Simulation summary

Formula & Space group & Case & Theory & Remark & Result \\
\hline
Cu2B2S3Se & C2 & As substituting for S (site 2 of 2), 1 in 12 & HSE06 & - & calculated widest gap near the Fermi level 1.461 eV; calculated gap between filled and empty levels 0.867 eV; net spin moment of the cell 1 μB; largest spin moment on one atom 0.189 μB \\
(100) Ta$_5$Co surface & Cmmm & film thickness 9.1 Å & r2SCAN & - & surface energy 2.42 J/m2 \\
WMoRu$_4$Ir$_2$ & Amm2 & neutral molybdenum vacancy, 32-site supercell & r2SCAN & - & mean outward shift of the defect site's first shell of neighbours -0.021 Å; largest shift of a host atom 0.078 Å \\
CsCu$_3$S$_2$ & P-3m1 & sulfur-site selenium, 1 of 12 replaced & r2SCAN & doubtful & lattice constant c 6.746 Å \\
Sr$_2$SnI$_6$ & C2/m & - & LDA & - & hole mass (harmonic mean over directions) 1.213 m_e \\
CaPt2O4 & P42/mmc & neutral Pt vacancy, 28-atom cell, from the pure elements & r2SCAN+SOC & doubtful: it includes the strain energy of another functional's geometry & formation energy 3.89 eV \\
Ca2LaNi & P4mm & - & HSE06 & - & density of states within about 0.2 eV of the Fermi level 0.590 states/eV per atom; mean Fermi velocity 4.487 10⁵ m/s \\
RbVBr3 & P63/mmc & neutral V vacancy, 30-atom cell & PBEsol & - & calculated gap between filled and empty levels 0.240 eV \\
MgHg$_3$S$_4$ & P-43m & - & r2SCAN & - & lattice constant a 5.858 Å \\
GaNaTe2 & I-42d, no. 122 & bismuth-for-tellurium substitution (Bi_{Te}), 1 of 16 replaced & SOGGA & doubtful: it relaxed to a cell whose proportions differ from the given one's by over 8% & net spin moment of the cell 0.749 μB; largest spin moment on one atom 0.265 μB \\
(10-10) Li$_3$CeSb$_2$ surface & P-3m1 & film thickness 7.9 Å & HISS & - & net magnetic moment 0.17 μB/atom \\
BaNb$_7$O$_9$ & P4/mmm & niobium-site sodium (site 1 of 3), 1 of 14 replaced & OFR2 & - & density of states within about 0.4 eV of the Fermi level 0.229 states/eV per atom \\
Y$_2$Au$_3$Zn$_4$Al & C222 & gold-site mercury (8-fold site), 1 of 9 replaced & r2SCAN & - & lattice constant a 5.673 Å; lattice constant b 5.697 Å; lattice constant c 11.76 Å; mean distance from the doped site to its 8 nearest neighbours 2.761 Å; change in volume per atom 0.892 % \\
WMoS$_2$Te$_2$ & Pm & - & rVV10 & - & volume 22.7 Å³/atom \\
(110) FeCo$_2$Ni surface & P4mm & film thickness 7.0 Å & HISS & doubtful & work function 4.12 eV \\
Pd$_5$PbSb & P4/mmm & - & PBEsol & - & density of states within about 0.4 eV of the Fermi level 0.393 states/eV per atom \\